ZnSO4 [No. 216], at a pressure of 6 GPa / vdW-DF-cx / calculated electronic band gap: 4.82 eV
Cu2HgSnO4 [I-42m] / SevenNet-0 (machine-learned potential) (remark: without LO-TO splitting) / highest Γ-point phonon frequency: 491 1/cm
beta-Sn3N4 [P63/m] / revPBE+D3 / calculated direct band gap: 0.295 eV [expt.: Sn3N4 (γ, spinel, Fd-3m): band gap 1.6 eV (direct, approximate)]
BiPb2TaO6 [No. 123], at a pressure of 12 GPa / PBE / average volume per atom: 14.4 Å³ per atom